{"formula": "WNi₂Cu (110) surface", "sg": "P4/mmm", "case": "thickness t = 5.6 Å", "xc": "MS0", "work function φ [eV]": 4.69}
{"formula": "TiPd2Sb", "sg": "P4/mmm", "xc": "r2SCAN", "near-Fermi-level density of states (DOS, window half-width ≈ 0.4 eV) [states/eV per atom]": 0.670}